First-principles data

Task: estimate the PBEsol ΔSCF on r²SCAN+rVV10 geometries result for a surface O atom (bonded to Si, and to Hf of the adsorbate; 0.3 Å below the adsorbate-free surface's top heavy atom) beside the adsorbed product of the step O-Hf(NEtMe)3* + H → O-Hf(NEtMe)2* + HNEtMe (earlier: Hf(NEtMe)4 binds at O-H and loses NEtMe as HNEtMe) on (101) surface of α-cristobalite SiO2 with a single-silanol density of 4.9 nm⁻² (adsorbed at an areal density of 0.61/nm²) (remark: its lab check passed, but had no case like this; the product may have lower forms).
Answer: O 1s binding energy (referenced to the vacuum level of the adsorbate-free surface, calibrated to one measured line) 536.39 eV and oxygen 1s core-electron binding energy shift (ΔCEBE) from the same level in the substrate -1.55 eV